WGeAs (C2/m), neutral Ge vacancy, 36-atom cell, from the pure elements / BEEF-vdW (remark: doubtful: it includes the strain energy of another functional's geometry) / energy of formation 2.95 eV
NiWO4 (P2/c), Sb substituting for W, 12.5% Sb / r2SCAN+rVV10 (remark: not the ground state) / cell spin magnetic moment 17 Bohr magnetons / maximum spin magnetic moment on a single atom 1.745 Bohr magnetons
VWTaC3 (P3m1), (11-20) surface, 9.2 Å film / SG4 (remark: doubtful: it includes the strain energy of another functional's geometry) / surface formation energy 3.12 J/m²
V4InGaC2 (P-6m2), (11-20) surface, 7.4 Å film / r2SCAN+rVV10 (remark: doubtful: it includes the strain energy of another functional's geometry) / surface formation energy 2.81 J/m²